DFT results

Task: estimate the HSE06 band edges on the r2SCAN+rVV10 line-up result for an MFM capacitor at 0 V (ferroelectric: tetragonal P4mm KNbO3 (001), both electrodes: Al (001)) (16 cation planes thick, ending in NbO2 below and KO above, fcc Al strained to fit the film, abrupt single-domain model, polarized away from the top interface) (remark: this method missed its lab check; an electrode reconstructed; sensitive to the k-mesh; carriers spilled into the film in r2SCAN+rVV10, so barriers and fields reflect a pinned band edge, not the interface).
Answer: electron barrier (interface that the polarization points away from) 0.18 eV, electron barrier (interface that the polarization points toward) -0.22 eV, hole barrier (interface that the polarization points away from) 2.73 eV and hole barrier (interface that the polarization points toward) 3.13 eV

Task: estimate the PBEsol on r2SCAN+rVV10 geometries result for an MFM capacitor at 0 V (ferroelectric: tetragonal P4mm BaTiO3 (001), both electrodes: V (001)) (17 cation planes thick, ending in BaO, bcc V strained to fit the film, abrupt single-domain model, polarity named as it started) (remark: the same calculation in HSE06 missed its lab check; the electrode is strained by up to 5.9%; the film lost most of its polarization as it relaxed; carriers spilled into the film in r2SCAN+rVV10, so barriers and fields reflect a pinned band edge, not the interface; rough, as the potential in the film isn't linear).
Answer: electron barrier (interface that the polarization points away from) -0.46 eV, electron barrier (interface that the polarization points toward) -0.48 eV, hole barrier (interface that the polarization points away from) 2.21 eV and hole barrier (interface that the polarization points toward) 2.23 eV

Q: What does PBEsol with a finer k-mesh on r2SCAN+rVV10 geometries give for a short-circuited TiN(001)/BaTiO3(001)/TiN(001) heterostructure with BaTiO3 in the tetragonal P4mm phase (17 cation planes thick, ending in TiO2, rock-salt TiN strained to fit the film, abrupt single-domain model) (remark: the same calculation in HSE06 missed its lab check; the electrode is strained by up to 6.1%; carriers spilled into the film in r2SCAN+rVV10, so barriers and fields reflect a pinned band edge, not the interface)?
A: The electron barrier (interface that the polarization points away from) is -0.02 eV, the electron barrier (interface that the polarization points toward) is -0.23 eV, the hole barrier (interface that the polarization points away from) is 1.83 eV and the hole barrier (interface that the polarization points toward) is 2.05 eV.

Task: estimate the RPBE on r2SCAN+rVV10 geometries result for a shorted capacitor of polar (Pca21) Hf0.5Zr0.5O2 (111) between Ru(0001) electrodes (6 cation planes thick, ordered alloy, hcp Ru strained to fit the film, abrupt single-domain model, polarization counted from cubic fluorite, with W in place of all the outermost cations and 1 O added for each outermost cation at its top interface, polarized toward the top interface) (remark: the same calculation in HSE06 missed its lab check; the film became distorted at an interface).
Answer: electron barrier (interface that the polarization points away from) 1.59 eV, electron barrier (interface that the polarization points toward) 1.25 eV, hole barrier (interface that the polarization points away from) 2.62 eV and hole barrier (interface that the polarization points toward) 2.96 eV